Simulation summary

r2SCAN predicts that Y4RhSeS2 (#10) has a lightness (L*) of 66, an a* coordinate in CIELAB color space of -8, a color parameter b* of -1 and a chroma C* of 8.
r2SCAN predicts that ErMoO4F (#14) has a formation energy of -3.10 eV per atom.
r2SCAN predicts that Ca2Cu2Sn3 (#63) has an intraband plasma frequency of 3.79 eV, an rms electron group velocity at EF of 6.03 ×10⁵ m/s, a λ × ρ0 of 22.2 ×10⁻¹⁶ Ω m², a lowest plasma frequency ωp of 2.66 eV, a highest plasma frequency ωp in any direction of 4.52 eV and a product of bulk resistivity and mean free path (ρ0λ) along the optimal axis of 15.2 ×10⁻¹⁶ Ω m².
r2SCAN predicts that Sr2Rh3Sn (#166) has a formation energy of -0.50 eV per atom.
r²SCAN+rVV10 gives Cs3Hg2CdBr9 (#164) an intraband plasma frequency of 0.62 eV, an rms electron group velocity at EF of 3.23 ×10⁵ m/s, a λ × ρ0 of 569 ×10⁻¹⁶ Ω m², a lowest plasma frequency ωp of 0.61 eV, a highest plasma frequency ωp in any direction of 0.62 eV and a product of bulk resistivity and mean free path (ρ0λ) along the optimal axis of 563 ×10⁻¹⁶ Ω m².
r2SCAN predicts that Y5IrCu4 (P4/mmm) has a lightness (L*) of 69, an a* coordinate in CIELAB color space of 4, a color parameter b* of 4 and a chroma C* of 6.
r²SCAN+rVV10 gives C17H14O3 (#36) a shortest C–H distance of 1.08 Å, a shortest C–O distance of 1.22 Å and a dNN(C–C) of 1.38 Å.
r2SCAN gives La5Ni2In (#140) a La 5d orbital occupancy per atom of 2.3, an occupied La 5d band center relative to the Fermi level of -1.49 eV, a La 4f orbital occupancy per atom of 0.2, an occupied La 4f band center relative to the Fermi level of -1.17 eV, a Ni 3d orbital occupancy per atom of 8.8 and an occupied Ni 3d band center relative to the Fermi level of -1.91 eV.